DFT results

Formula & Symmetry & System & Method & Remark & Energy relative to the ordered Pmn21 structure [meV per atom] \\
\hline
ordered SnS0.5Se0.5 & #14 & - & DFT-PBE & doubtful: it includes the strain energy of another functional's geometry & 0.090 \\
ordered WSe1.5Te0.5 & #26 & - & HSEsol & doubtful: it includes the strain energy of another functional's geometry & -1.464 \\
Ga3PAs2 & #44 & - & r2SCAN+D3(BJ) & doubtful: it includes the strain energy of another functional's geometry & -1.020 \\
TiVO4 & #15 & - & DFT-r2SCAN & doubtful: it includes the strain energy of another functional's geometry & 4.376 \\
ordered Ge0.5Si0.5O2 & #10 & - & SevenNet-l3i5 (machine-learned potential) & - & -12.01 \\
ordered In0.5Ga0.5P & #38 & - & DFT (LDA) & doubtful: it includes the strain energy of another functional's geometry & 10.33 \\
ordered WS0.5Se1.5 & #11 & - & r2SCAN+rVV10 & - & -0.177 \\
ordered Ga0.5Al0.5As & #8 & P3m1 order & DFT-HSE06 & doubtful: it includes the strain energy of another functional's geometry & 0.118 \\